We ran r²SCAN on Y6CoTe2 (space group Amm2) (elements: Co and Te) and found that its energy of the cheapest swap of Co and Te is 1.66 eV.